Simulation summary

Crystal  Symmetry  System  Functional  Result
Hf2Cr3CN4  R-3m, no. 166  with the lattice vectors of Hf2Ti3CN4  DFT-r2SCAN  theoretical band-gap energy 0.00 eV
Cd3BiPAs2  P-6m2, no. 187  with the lattice vectors of Mg3BiPAs2  DFT-r2SCAN  average nearest-neighbor distance 2.609 Å; average distance from the Cd site to the atoms in its nearest-neighbour shell 2.671 Å